{"formula": "VTaSe₄", "sg": "P6̄m2", "case": "+0.8% equibiaxial strain in (0001)", "xc": "r2SCAN", "magnetization M [μB per atom]": 0.16}
{"formula": "K₂LiOs₂O₆", "sg": "R3̄", "case": "ε = -2.4% along [0001], all other strain components zero", "xc": "PBE", "magnetization M [μB per atom]": 0.09}
{"formula": "Ba3HgCrO6", "sg": "C2/c", "xc": "r2SCAN", "magnetization M [μB per atom]": 0.18}
{"formula": "Li₂VTe₂", "sg": "P4̄m2", "case": "with the lattice vectors of Li₂VSe₂", "xc": "PBE", "magnetization M [μB per atom]": 0.60}